DFT results

CdLuGe (space group P6$_{3}$/mmc), at the lattice parameters of LuAuGe | WC | electronic DOS in a window of about ±0.2 eV centered on the Fermi energy: 0.402 states/eV per atom
NiCuAl2 (space group P4/mmm) | r2SCAN | product of resistivity and electron mean free path, averaged over directions: 10.89 10⁻¹⁶ Ω m² | in-plane ρ$_{0}$ × λ (⊥ c): 10.17 10⁻¹⁶ Ω m² | c-axis resistivity scaling figure of merit (ρ$_{0λ}$): 12.68 10⁻¹⁶ Ω m² | polycrystalline Poisson's ratio ν (Hill average): 0.291 | aggregate compressional wave velocity V$_{P}$: 6.562 km s⁻¹ | polycrystalline transverse sound velocity: 3.561 km s⁻¹